uncovered (110) face of molybdenum, O atom (bonded to C and Si, and to Mo of the surface; one of 2 alike) of intact adsorbed Si(OEt)4, adsorbed at a surface density of 0.89 × 10¹⁴ per cm² / RPBE ΔSCF on r2SCAN+rVV10 geometries (remark: its lab check passed, but had no case like this; partly dissociated, with a bond stretched by over 18%) / core-level O 1s binding energy (from the Fermi level, calibrated to one measured line): 531.94 eV
α-cristobalite SiO2(101) with 4.9 single silanols per nm², surface O atom (bonded to H and Si, and to Y of the adsorbate; 0.1 Å above the adsorbate-free surface's top heavy atom) beside intact adsorbed YCp3, coverage 0.61 per nm² / PBEsol ΔSCF on r2SCAN+rVV10 geometries (remark: its lab check passed, but had no case like this) / core-level O 1s binding energy (from the vacuum level of the adsorbate-free surface, calibrated to one measured line): 538.64 eV / core-level O 1s binding-energy shift (relative to the substrate's own line): 0.70 eV
hydroxyl-terminated MgO(111) with 13.1 bridging OH groups per square nanometer, surface O atom (bonded to 3 Mg, and to Mg of the adsorbate; 0.1 Å above the adsorbate-free surface's top heavy atom; one of 2 alike) beside the adsorbed product of the step O-H* + O-Mg(C5H5)* → (O)2Mg* + CpH (earlier: MgCp2 binds at O-H and loses Cp as CpH), adsorbed at a surface density of 1.09 × 10¹⁴ per cm² / PBEsol ΔSCF on r2SCAN+rVV10 geometries (remark: its lab check passed, but had no case like this; the product may have lower forms) / core-level O 1s binding energy (from the vacuum level of the adsorbate-free surface, calibrated to one measured line): 531.81 eV / core-level O 1s binding-energy shift (relative to the substrate's own line): -0.56 eV
amorphous HfO2 with 6.7 OH per nm², surface O atom (bonded to 2 Hf, and to Al of the adsorbate; 1.6 Å below the adsorbate-free surface's top heavy atom) beside intact adsorbed AlCl3, coverage 0.84 per nm² / PBEsol ΔSCF on r2SCAN+rVV10 geometries (remark: its lab check passed, but had no case like this; one small patch, and a learned potential made the glass; a bond of the surface opens) / core-level O 1s binding energy (from the vacuum level of the adsorbate-free surface, calibrated to one measured line): 535.32 eV / core-level O 1s binding-energy shift (relative to the substrate's own line): 0.81 eV
bare, unpassivated amorphous InGaZnO4, surface O atom (bonded to Ga, and to Zr of the adsorbate; 0.3 Å above the adsorbate-free surface's top heavy atom) beside reacted ZrCp(NMe2)3 (split into C9H17N2Zr (on O and Zn) and C2H6N (on Ga)), adsorbed at a surface density of 0.86 × 10¹⁴ per cm² / PBEsol ΔSCF on r2SCAN+rVV10 geometries (remark: its lab check passed, but had no case like this; one small patch, and a learned potential made the glass; other products may be lower) / core-level O 1s binding energy (from the vacuum level of the adsorbate-free surface, calibrated to one measured line): 536.47 eV / core-level O 1s binding-energy shift (relative to the substrate's own line): 0.39 eV
hydroxylated anatase TiO2 (001) facet with 4.7 singly coordinated OH groups per nm², surface O atom (bonded to Ti; accepting an H bond from N, accepting an H bond from O; 0.2 Å below the adsorbate-free surface's top heavy atom) beside reacted SiMe2(NMe2)2 (turned into C6H19N2Si (with H from the slab, with no bond to the surface)), adsorbed at a surface density of 0.78 × 10¹⁴ per cm² / r2SCAN ΔSCF on r2SCAN+rVV10 geometries (remark: its lab check passed, but had no case like this; the real surface's full reconstruction is left out; other products may be lower) / core-level O 1s binding energy (from the vacuum level of the adsorbate-free surface, calibrated to one measured line): 535.24 eV / core-level O 1s binding-energy shift (relative to the substrate's own line): -0.41 eV / initial-state part of the O 1s shift (relative to the substrate's own line): -0.73 eV / final-state (screening) part of the O 1s shift (relative to the substrate's own line): 0.32 eV
a-Ta2O5 (4.7 OH/nm²), surface O atom (bonded to 2 Ta, and to Ti of the adsorbate; 1.7 Å below the adsorbate-free surface's top heavy atom) beside the adsorbed product of the step O-H* + Ti(NMe2)4 → O-Ti(NMe2)3* + HNMe2, adsorbed at a surface density of 0.79 × 10¹⁴ per cm² / r2SCAN ΔSCF on r2SCAN+rVV10 geometries (remark: its lab check passed, but had no case like this; one small patch, and a learned potential made the glass; the surface is metastable, as it has a lower form; the product may have lower forms) / core-level O 1s binding energy (from the vacuum level of the adsorbate-free surface, calibrated to one measured line): 535.04 eV / core-level O 1s binding-energy shift (relative to the substrate's own line): -0.19 eV / initial-state part of the O 1s shift (relative to the substrate's own line): -0.19 eV / final-state (screening) part of the O 1s shift (relative to the substrate's own line): 0.00 eV
uncovered (111) face of rhodium, O atom (bonded to O, and to Rh of the surface; one of 2 alike) of intact adsorbed O3, adsorbed at a surface density of 1.01 × 10¹⁴ per cm² / RPBE ΔSCF on r2SCAN+rVV10 geometries (remark: at best metastable, as a reacted form is lower) / core-level O 1s binding energy (from the Fermi level, calibrated to one measured line): 530.47 eV
clean (0001) face of Al2O3 in the alpha phase, surface O atom (bonded to 2 Al, and to Si of the adsorbate; 0.1 Å above the adsorbate-free surface's top heavy atom) beside the adsorbed product of the step SiMe2(NMe2)2 → SiMe2(NMe2)* + NMe2*, adsorbed at a surface density of 0.73 × 10¹⁴ per cm² / HSE06 ΔSCF on r2SCAN+rVV10 geometries (remark: its lab check passed, but had no case like this; the product may have lower forms) / core-level O 1s binding energy (from the vacuum level of the adsorbate-free surface, calibrated to one measured line): 536.93 eV / core-level O 1s binding-energy shift (relative to the substrate's own line): 1.69 eV
(2×1)-reconstructed Si(100) surface with each dimer atom capped by one H, O atom (in C5H6F3O2; bonded to C, and to Si of the surface; accepting an H bond from O) of reacted trifluoroacetylacetone (enol) (turned into C5H6F3O2 (with H from the slab, on Si)), adsorbed at a surface density of 0.85 × 10¹⁴ per cm² / r2SCAN ΔSCF on r2SCAN+rVV10 geometries (remark: its lab check passed, but had no case like this; other products may be lower) / core-level O 1s binding energy (from the vacuum level of the adsorbate-free surface, calibrated to one measured line): 536.85 eV
TiN(111) with a complete O monolayer at the would-be N positions and 1/3 ML of H bound to O, surface O atom (bonded to 3 Ti, and to Mo of the adsorbate; level with the adsorbate-free surface's top heavy atom) beside the adsorbed product of the step O-H* + MoO2Cl2 → O-MoO2Cl* + HCl, adsorbed at a surface density of 1.08 × 10¹⁴ per cm² / PBEsol ΔSCF on r2SCAN+rVV10 geometries (remark: its lab check passed, but had no case like this; an idealized termination; the product may have lower forms) / core-level O 1s binding energy (from the Fermi level, calibrated to one measured line): 531.84 eV
Ge(100)-p(2×2) (clean, buckled dimers), O atom (bonded to 3 Ge of the surface) of reacted O3 (split into O (on Ge) and O2 (on Ge)), adsorbed at a surface density of 0.78 × 10¹⁴ per cm² / r2SCAN ΔSCF on r2SCAN+rVV10 geometries (remark: other products may be lower) / core-level O 1s binding energy (from the vacuum level of the adsorbate-free surface, calibrated to one measured line): 535.75 eV
β-Ga2O3 (010) surface without adsorbates, surface O atom (bonded to H and 2 Ga; donating an H bond to O; 0.2 Å below the adsorbate-free surface's top heavy atom) beside reacted hexafluoroacetylacetone (enol) (split into C5HF6O2 (on Ga and O) and H (on O)), adsorbed at a surface density of 0.73 × 10¹⁴ per cm² / PBEsol ΔSCF on r2SCAN+rVV10 geometries (remark: its lab check passed, but had no case like this; the surface is metastable, as it has a lower form; other products may be lower) / core-level O 1s binding energy (from the vacuum level of the adsorbate-free surface, calibrated to one measured line): 537.71 eV / core-level O 1s binding-energy shift (relative to the substrate's own line): 1.29 eV
bare monoclinic ZrO2(-111), surface O atom (bonded to N of the adsorbate; 2.7 Å above the adsorbate-free surface's top heavy atom) beside reacted NF3 (split into NO (with O from the slab, with no bond to the surface) and 3 × F (on Zr)), coverage 0.75 per nm² / r2SCAN ΔSCF on r2SCAN+rVV10 geometries (remark: its lab check passed, but had no case like this; other products may be lower; less sure, as electrons probably drifted into a level that the hole pulls down; functionals disagree widely) / core-level O 1s binding energy (from the vacuum level of the adsorbate-free surface, calibrated to one measured line): 541.90 eV / core-level O 1s binding-energy shift (relative to the substrate's own line): 6.75 eV / final-state (screening) part of the O 1s shift (relative to the substrate's own line): 0.01 eV
(111) surface of iridium with 25% of its fcc hollows occupied by oxygen in a 2×2 superstructure, surface O atom (bonded to H and 2 Ir; donating an H bond to F; 0.4 Å above the adsorbate-free surface's top heavy atom) beside reacted HF (split into F (on Ir) and H (on O)), adsorbed at a surface density of 0.98 × 10¹⁴ per cm² / RPBE ΔSCF on r2SCAN+rVV10 geometries (remark: its lab check passed, but had no case like this; other products may be lower) / core-level O 1s binding energy (from the Fermi level, calibrated to one measured line): 530.39 eV
HfO2 (amorphous) contacted on both sides by Ti3AlC(001), O atom (bonded to 1 Al at 1.84 Å, 1 Hf at 1.95 Å and 1 Ti at 2.07 Å; 1.3 Å outside the electrode's outer plane) in a stack / LAK ΔSCF on r2SCAN geometries (remark: atoms' shifts narrowly missed their lab check; one small model of the interface; the stack's own moments are left out; the oxide's binding energies are probably too high) / core-level O 1s binding energy (from the Fermi level, calibrated to one measured line): 530.74 eV